Calculated properties

Ge(111) with a single hydrogen atom chemisorbed on each first-layer germanium atom, etch step (*Ge)GeH2F → *GeH + GeHF(g) (GeHF leaving), in-plane cell area of 1.25 nm²
functional: r²SCAN+rVV10
remark: its k-points omit Γ, so the gap may be too wide
highest occupied level of the slab relative to the vacuum level before reaction: -4.82 eV
lowest unoccupied level of the slab relative to the vacuum level before reaction: -3.33 eV
vacuum-aligned highest occupied level of the product slab, free of gaseous products: -4.69 eV

amorphous Si2N2O with 1.7 NH2, 3.4 OH and 3.4 NH per nm², etch step (*NH)2(*O)SiF + HF(g) + NH3(g) → (*NH)2SiF2 + *OH + NH3(g) (HF breaking the Si-O back bond, with NH3 as the proton's relay), at the Si that starts bonded to F at 1.59, O at 1.64, N at 1.69 and N at 1.71 Å, whose 1.64 Å bond breaks, 1.18 nm² cell
functional: r²SCAN+rVV10
remark: one patch of a glass that a learned potential made; one site of one small amorphous model; the surface is metastable, as it has a lower form
highest occupied level of the slab relative to the vacuum level before reaction: -5.53 eV
lowest unoccupied level of the slab relative to the vacuum level before reaction: -1.09 eV

Si(110) with a single hydrogen atom chemisorbed on each first-layer silicon atom, etch step (*Si)(*SiH)2Si(CH3) + HCl(g) → (*Si)(*SiH)SiCl(CH3) + *SiH2 (HCl breaking the Si-Si chain bond), in-plane cell area of 1.25 nm²
functional: r²SCAN+rVV10
remark: its k-points omit Γ, so the gap may be too wide
highest occupied level of the slab relative to the vacuum level before reaction: -5.19 eV
lowest unoccupied level of the slab relative to the vacuum level before reaction: -3.11 eV

amorphous Si3N4 functionalized with NH2 (4.3/nm²) and NH (4.3/nm²), etch step (*N)2(*NH)Si(NH2) + HCl(g) → (*N)2SiCl(NH2)···*NH2 (HCl adding across the Si-N back bond (to *NH)), at the Si initially bonded to N at 1.71, 1.71, 1.81 and 1.85 Å, 1.16 nm² cell
functional: r²SCAN+rVV10
remark: one patch of a glass that a learned potential made; one site of one small amorphous model; the surface is metastable, as it has a lower form
highest occupied level of the slab relative to the vacuum level before reaction: -4.52 eV
lowest unoccupied level of the slab relative to the vacuum level before reaction: -0.78 eV

H-terminated 4H-SiC(0001) (one H per surface Si atom), etch step (*C)3Si• + HCl(g) → (*C)3SiCl + H(g) (the dangling bond taking Cl from HCl), in-plane cell area of 0.98 nm²
functional: r²SCAN+rVV10
remark: on the hexagonally stacked one of this polytype's two terraces
highest occupied level of the slab relative to the vacuum level before reaction: -5.37 eV
lowest unoccupied level of the slab relative to the vacuum level before reaction: -3.63 eV
dipole change Δμ per cell along the outward surface normal (TS minus starting surface): -0.06 e Å

OH-terminated amorphous SiO2 (4.1 OH nm⁻²), reaction O-H* + (O)2Zr(NEtMe)2* → (O)3Zr(NEtMe)* + HNEtMe (later ligand exchange; following O-H* + Zr(NEtMe)4 → O-Zr(NEtMe)3* + HNEtMe and then O-H* + O-Zr(NEtMe)3* → (O)2Zr(NEtMe)2* + HNEtMe; the grafted Zr is bonded to two O of the surface), simulation cell of area 1.45 nm²
functional: r²SCAN+rVV10
remark: may be largely strain; one patch of a glass that a learned potential made
E_HOMO (slab, vs. vacuum, after reaction, any gas product removed): -5.87 eV
post-reaction slab LUMO (vs. vacuum, any volatile product removed): -1.77 eV
shift in the cell's dipole toward the vacuum after the step and purge of any gaseous product, referenced to the pre-step surface: 0.07 e Å

H-covered AlN(000-1), reaction GaCl(g) + H* → GaHCl* (insertion in a surface bond) at a surface N atom, H on three top atoms in four, 1.00 nm² cell
functional: r²SCAN+rVV10
remark: its k-points omit Γ, so the gap may be too wide
highest occupied level of the slab relative to the vacuum level before the reaction: -4.29 eV
slab LUMO energy relative to vacuum before the reaction step: -0.70 eV

bare InAs(110), etch step *AsH + HF(g) → F (on 1 In) + *AsH-H (HF splitting its H-F bond; once the site has reacted with 1 HF), 1.57 nm² cell
functional: r²SCAN+rVV10
remark: its k-points omit Γ, so the gap may be too wide
highest occupied level of the slab relative to the vacuum level before reaction: -5.65 eV
lowest unoccupied level of the slab relative to the vacuum level before reaction: -3.93 eV

bare amorphous Al2O3, etch step *OH + *OH → *O + H2O(g) (H2O forming from OH and a neighbouring OH; once the site has reacted with 2 HF), at a site with one O that starts bonded to H at 0.97, Al at 1.86 and Al at 1.87 Å, whose 0.97 Å bond breaks, 1.11 nm² cell
functional: r²SCAN+rVV10
remark: one patch of a glass that a learned potential made; the initial surface may have a lower form
highest occupied level of the slab relative to the vacuum level before reaction: -7.34 eV
lowest unoccupied level of the slab relative to the vacuum level before reaction: -2.90 eV

hydroxylated m-HfO2(001) slab carrying 7.6 bridging OH groups per square nanometre, reaction O-Zr(NMe2)3* + H2O → O-Zr(NMe2)2(OH)* + HNMe2 (co-reactant's ligand exchange; following O-H* + Zr(NMe2)4 → O-Zr(NMe2)3* + HNMe2; the grafted Zr is bonded to two O and one OH of the surface), simulation cell of area 1.06 nm²
functional: r²SCAN+rVV10
E_HOMO (slab, vs. vacuum, after reaction, any gas product removed): -5.25 eV
post-reaction slab LUMO (vs. vacuum, any volatile product removed): -1.57 eV
shift in the cell's dipole toward the vacuum after the step and purge of any gaseous product, referenced to the pre-step surface: 0.16 e Å

bare anatase TiO2(101), reaction ZrCl4 → ZrCl3* + Cl* (dissociative adsorption), 1.16 nm² cell
functional: r²SCAN+rVV10
highest occupied level of the slab relative to the vacuum level before the reaction: -7.85 eV
slab LUMO energy relative to vacuum before the reaction step: -4.97 eV
outward dipole change Δμ per cell (TS − initial surface): -0.29 e Å

adsorbate-free AlAs(001)-c(4×4)β, reaction Al(CH3)3(g) → Al(CH3)2* + CH3* (dissociative adsorption) at the two atoms of one dimer (bare As and bare As), centrally placed dimer of its block, 1.28 nm² slab cell
functional: r²SCAN+rVV10
remark: its k-points omit Γ, so the gap may be too wide
highest occupied level of the slab relative to the vacuum level before the reaction: -5.33 eV
slab LUMO energy relative to vacuum before the reaction step: -4.15 eV

Si0.5Ge0.5(100)-(2×1), with one F on each dimer atom, etch step F2(g) → F (on a further Ge) + F (on the site's neighbour Si and a further Ge), with the surface's Si-Ge parted (the first reaction of F2 near the Si-Si back bond of (*Si)2SiF2; once the site has reacted with 1 F2), near the site: one Si that starts bonded to Si at 2.33, Ge at 2.39, Ge at 2.39 and Ge at 2.40 Å, 1.22 nm² cell
functional: r²SCAN+rVV10
remark: its k-points omit Γ, so the gap may be too wide; one random arrangement of the alloy
highest occupied level of the slab relative to the vacuum level before reaction: -7.05 eV
lowest unoccupied level of the slab relative to the vacuum level before reaction: -5.56 eV

GaN(10-10) surface with one OH on every surface Ga atom and one H on every surface N atom, etch step *Ga + *OH + HF(g) + NH3(g) → *Ga-F + H2O(g) + NH3(g) (HF turning OH into H2O, with NH3 as the proton's relay), in-plane cell area of 0.99 nm²
functional: r²SCAN+rVV10
highest occupied level of the slab relative to the vacuum level before reaction: -6.52 eV
lowest unoccupied level of the slab relative to the vacuum level before reaction: -3.64 eV
vacuum-aligned highest occupied level of the product slab, free of gaseous products: -6.80 eV
E_LUMO of the reacted slab (E_vac = 0, any gas product removed): -3.91 eV

fluorinated bixbyite In2O3(111) at 10.1 F/nm², etch step *InF3 + *O + HF(g) + HF(g) → *InF3-F + *O-H + HF(g) (HF splitting its H-F bond over InF3 and O, with a second HF as the proton's relay), at a site with one In that starts bonded to O at 2.09, O at 2.17, O at 2.29, F at 2.11, F at 2.16 and F at 2.24 Å, 1.78 nm² cell
functional: r²SCAN+rVV10
remark: one edge is a state of the slab's back; the surface has many forms, and lower ones may exist
highest occupied level of the slab relative to the vacuum level before reaction: -7.67 eV
lowest unoccupied level of the slab relative to the vacuum level before reaction: -6.16 eV

unpassivated InP(110) surface, etch step HF(g) → F (on 1 In) + H (on 1 P) (HF splitting its H-F bond, starting over In and P), in-plane cell area of 1.47 nm²
functional: r²SCAN+rVV10
remark: its k-points omit Γ, so the gap may be too wide
highest occupied level of the slab relative to the vacuum level before reaction: -5.66 eV
lowest unoccupied level of the slab relative to the vacuum level before reaction: -3.79 eV

clean rutile SnO2(110) surface, etch step SF4(g) → F (on 1 Sn) + SF3 (on 1 O) (SF4 breaking its S-F bond), in-plane cell area of 1.29 nm²
functional: r²SCAN+rVV10
remark: sensitive to the slab's thickness
highest occupied level of the slab relative to the vacuum level before reaction: -7.83 eV
lowest unoccupied level of the slab relative to the vacuum level before reaction: -6.43 eV
μ⊥(products adsorbed) − μ⊥(initial surface) per cell, positive toward the vacuum: 0.03 e Å